Calculated properties

amorphous InGaZnO4 of low density (4.75 g/cm³), Zn atom (neighbours O at 1.85, 1.90 and 1.94 Å; nearest metal Ga at 2.99 Å; 2.65 Å from the defect) at interstitial H (charge +1; as a hydroxyl; nearest metals Ga at 2.4 Å, Zn at 2.5 Å, Zn at 2.7 Å, Zn at 2.7 Å and Zn at 3.2 Å)
functional: DFT-r2SCAN
remark: not checked against measurements; a learned potential made the glass; without the cell's charged background, about 0.2 eV higher per unit of positive charge; with the core hole its sign may differ
initial-state Zn 1s binding energy relative to the average for zinc in the defect-free film: 0.91 eV
initial-state Zn 1s core-level binding energy shift relative to the same atom in the defect-free structure: 0.87 eV